First-principles data

Calculations on a boron interstitial defect in molybdenum (Im-3m) (B2H6 and H2 partial pressures of 1 bar each, compound formation neglected) with RPBE on rescaled r2SCAN geometries (remark: the same calculation in r2SCAN missed its lab check on heats of solution) yield a log₁₀ solubility of B (B/host atomic ratio) at 100 °C of -14.7 and a log₁₀ solubility of B (B/host atomic ratio) at 400 °C of -5.7.

With r2SCAN+rVV10, we obtain for a free-standing (-111) slab of monoclinic (P21/c) ZrO2 with 5 cation layers (with 3 adsorbed H2O per face in a 44 Å² surface unit cell) (remark: this method missed its lab check) a specific surface energy (mean of both faces, relative to the crystal and free H2O at 0 K) of -0.07 J m-2 and a total-energy change on adsorption per H2O added to the pristine slab (negative if stabilizing) of -1.327 eV.

With DFT (r2SCAN), we obtain for substitution of Si by S at the coincidence interface formed by the Si-terminated (111) surface of CoSi2 and the (0001) surface of Ti (Γ = 1/0.86 atoms/nm², 7:12 interface supercell, twisted by 10.9°, Ti lattice strained -2.2% and -2.2%) (remark: not checked against measurements; an idealized interface, with no sites tried inside the Ti; the partner has distorted; the fracture surfaces are metastable; the host has moments that may be an artifact; the interface was relaxed in a higher electronic state; the conductor would break within itself first) a ΔE_FS of a substitutional solute, bulk CoSi2 site to CoSi2 fracture surface (negative if bound) of -2.00 eV.

With RPBE on rescaled r2SCAN geometries, we obtain for an unsupported (110) film with a thickness of 1.21 nm, made of nickel monoaluminide (Pm-3m) (slab of 6 atomic layers, ordered N adlayer (8.6 atoms/nm²) on the top surface) (remark: this method missed its lab check on elements' work functions) a (Φ_top + Φ_bottom)/2 of 5.14 eV.

With ωB97M-V//r2SCAN+rVV10, we obtain for the reaction Ge-H* + SiCl4 → Ge-SiCl3* + HCl (ligand exchange on a hydrogen-ended surface) on Ge(100)-(2×1):H, one H per surface dimer atom (cell cross-section 1.28 nm² parallel to the surface) (remark: not checked against measurements) an activation barrier relative to the adsorbed state of 2.07 eV, an E_TS relative to separated reactants of 1.63 eV, a barrier for the back reaction of the adsorbed products of 1.60 eV and an energetic span of the reaction path, desorption included (largest rise from any state to a later one) of 2.07 eV.

With DFT (r2SCAN), we obtain for an O atom (bonded to 1 In and 2 Ga; 2.93 Å from the defect) at interstitial H (charge -1; as H on metal; nearest metals Ga at 1.6 Å, In at 2.7 Å, Zn at 2.8 Å, In at 3.1 Å and Ga at 3.5 Å) in amorphous In-Ga-Zn oxide (In:Ga:Zn = 2:2:1) (remark: such values missed their lab check; a learned potential made the glass; usually not the lowest form at this charge; includes a lasting rearrangement of the glass) an oxygen-17 quadrupolar coupling C_Q of 4.03 MHz and an EFG asymmetry parameter η of 0.20.

Calculations on a Si atom (in C3H9Si; bonded to 3 C, and to O of the surface) of reacted SiMe3Cl (split into C3H9Si (on O) and Cl (on Hf)) on hydroxylated monoclinic HfO2(-111) surface (2.3 terminal OH/nm², 2.3 bridging OH/nm²) (at a coverage of 0.76/nm²) with HSE06 ΔSCF on r2SCAN+rVV10 geometries (remark: its lab check passed, but had no case like this; other products may be lower) yield a Si 2p3/2 core ionization energy (relative to the vacuum level of the surface with no adsorbate, calibrated using one experimental peak) of 106.30 eV.

With B3LYP-D4/C-PCM, we obtain for the first transition state in the aqueous cleavage of the Si-Si bond of SiH2(SiH3)-SiH3 (a cluster model of silicon) by HF with acetic acid (3 further explicit waters, etchant at 1 mol/L, its parts already together, associative path; at this point: Si-F forms and 3 H transfers) a silicon–silicon separation along the bond to the leaving group of 2.455 Å, a magnitude of the imaginary wavenumber of 452 cm-1, a forming Si–F bond distance of 1.927 Å and a forming bond–leaving group bond angle of 177 deg.

With RPBE//r2SCAN+rVV10, we obtain for the reaction In* + 3 F* + 3 H2(g) → In vacancy + InH3(g) + 3 HF(g) at a top In atom (originally bonded to 3 O and 3 F) on bixbyite-structure In2O3(111) fluorinated to 3.4 F per nm² (simulation cell with a 1.78 nm² cross-section parallel to the surface) (remark: r2SCAN+rVV10 missed its lab check on which materials etch) a ΔE_overall per atom removed of 5.03 eV.

With RPBE//rev-vdW-DF2, we obtain for CHCCHC(ads) on Ru(10-15) (remark: the same calculation in rev-vdW-DF2 missed its lab check) a formation energy referenced to gas-phase CH4 and H2 of 5.11 eV.

Calculations on the aqueous cleavage of the B-O bond of B(OH)2-OSi(OH)3 (a cluster model of borosilicate glass) by water (helped by H2SO4) (3 further explicit waters, etchant at 1 mol/L, its parts already together, associative path) with ωB97M-V/C-PCM//B3LYP-D4 (remark: this method missed its lab check; in ωB97M-V/SMD it lies below a neighboring minimum, so is no barrier from that side) yield a Gibbs free energy of TS2 (2 H transfers) relative to the separated reactants at 25 °C of 54.2 kJ/mol.

Calculations on an In atom (neighbours O at 2.12, 2.18, 2.23, 2.28 and 2.30 Å; H at 1.91 Å; nearest metal In at 3.15 Å; 1.91 Å from the defect) at interstitial H (charge -1; as H on metal; nearest metals In at 1.9 Å, In at 1.9 Å, In at 3.0 Å, In at 3.1 Å and In at 3.4 Å) in amorphous In-Zn-O with In:Zn = 2:1 with HSE06 ΔSCF on r2SCAN geometries (remark: not checked against measurements; a learned potential made the glass; the structure isn't a minimum in HSE06; usually not the lowest form at this charge; without the cell's charged background, about 0.2 eV higher per unit of positive charge) yield an In 3d XPS binding energy shift vs. the mean over In atoms in the defect-free film of -0.15 eV.

Calculations on the H3PO4-aided aqueous reaction of water with the SiO2 model cluster SiF3-OSiH3 that breaks the Si–O bond (microsolvated by 3 extra waters, 1 mol/L etchant, associative route) with PBE0-D3(BJ)/SMD//B3LYP-D4 (remark: this method missed its lab check; the change with temperature is unreliable) yield a lg(k/s⁻¹) per bond from Eyring theory at 80 °C and c(etchant) = 1 mol/L of 4.2 and a lg(k/s⁻¹) per bond from Eyring theory at 160 °C and c(etchant) = 1 mol/L of 4.0.

With DD-PBE0, we obtain for N on O's site in amorphous In-Zn oxide (In:Zn = 1:2) (at an O site originally bonded to Zn at 2.02 Å, Zn at 2.04 Å, In at 2.09 Å, In at 2.16 Å) (remark: a learned potential made the glass; not checked against measurements, and a related check on crystals missed; a single hole may be bound too weakly; one site in one model) a donor ionization energy (+1/0) of 0.65 eV, a (0/-1) acceptor level below the conduction band of 0.80 eV, a (+1/0) donor level above the valence band of 2.08 eV and an acceptor ionization energy (0/-1) of 1.93 eV.

Calculations on one Ru atom on free-standing pristine monolayer GaS (where it lands, in a periodic sheet of 64 atoms) with r2SCAN+rVV10 yield an ε_HOMO relative to E_vac on the atom's side of -4.52 eV and an absolute LUMO level on the vacuum scale, atom side of -3.49 eV.

With hybrid DFT (HSE06), we obtain for AlN (wurtzite, overall cation-site occupancy: Mg 25%, Zr 25%, dopants in full columns along c) (Al24Mg12Zr12N48 periodic cell, no epitaxial constraint, relaxed lattice) a longitudinal acoustic velocity along c (open circuit) of 8.08 km/s.